[OFR2] HfZr₂TiTe₈ (No. 10), point defect Br_Te (next to 1 Ti and 2 Zr), 1 out of 16 (remark: doubtful: it includes the strain energy of another functional's geometry): ΔE_sub = -0.9 eV
[PET-OMat-S (machine-learned potential)] YCuPbS₃ (No. 62), point defect Sb_Pb, 1 out of 8 (remark: doubtful: the cells may differ in a second way, such as a distortion that only some of them made, so their differences needn't come from the stated change): ΔE_sub = 1.7 eV
[DFT-HSE06] Au₃Cu (No. 12), point defect Hg_Au (site 2 of 3), 1 out of 24 (remark: doubtful: it includes the strain energy of another functional's geometry): ΔE_sub = 0.2 eV
[DFT-HSE06] HfAuIn (No. 187), point defect Al_In, 1 out of 12 (remark: doubtful: it includes the strain energy of another functional's geometry): ΔE_sub = -0.7 eV
[r²SCAN+D3(BJ)] Nb₂Te (No. 129), point defect S_Te, 1 out of 8: ΔE_sub = -1.4 eV
[r²SCAN+rVV10] BaZnSe₂ (No. 84), point defect In_Zn, 1 out of 8 (remark: doubtful: it includes the strain energy of another functional's geometry): ΔE_sub = 1.8 eV
[rev-vdW-DF2] PtBiSe (P213), W substituting for Bi, 1 in 8 (remark: doubtful: it includes the strain energy of another functional's geometry): ΔE_sub = 2.6 eV
[PBEsol+D3(BJ)] Mg₃HgZn₂Te₆ (No. 156), point defect Ag_Hg, 1 out of 4 (remark: doubtful: it includes the strain energy of another functional's geometry): ΔE_sub = 0.7 eV